{"formula": "Cs3LiPu2Cl9", "sg": "P-3m1", "xc": "r²SCAN+U", "site moments (Pu) [μB]": 5.07}
{"formula": "C14H14F2N2NiO10S2", "sg": "P-1", "xc": "r²SCAN+rVV10", "site moments (Ni) [μB]": 1.67}
{"formula": "Ti5Co3", "sg": "P63/mcm, #193", "xc": "r2SCAN", "site moments (Co) [μB]": -0.22}
{"formula": "TiFeNiIr", "sg": "Pmmm", "xc": "r2SCAN", "site moments (Ti) [μB]": -0.44, "site moments (Fe) [μB]": 2.78, "site moments (Ni) [μB]": 0.35, "site moments (Ir) [μB]": 0.26}
{"formula": "RbMgCrF6", "sg": "Imma", "xc": "r²SCAN+U", "site moments (Cr) [μB]": 2.40}
{"formula": "Na3Gd(BO3)2", "sg": "P21/c, #14", "xc": "r2SCAN", "site moments (Gd) [μB]": 6.87}
{"formula": "Sr2LaMg2In2", "sg": "R-3m, #166", "xc": "r2SCAN", "site moments (Sr) [μB]": 0.03}
{"formula": "Na3CrV2Te6", "sg": "C2/m, #12", "xc": "r²SCAN+rVV10", "site moments (Cr) [μB]": 3.21, "site moments (V) [μB]": 2.18}